Simulation summary

| Formula | Symmetry | Method | Remark | Share of the equilibrium shape on its main form of face [%] |
|---|---|---|---|---|
| Sc₂ZnGa₅ | Pbam | r2SCAN meta-GGA | 40% if the elements aren't told apart | 24 |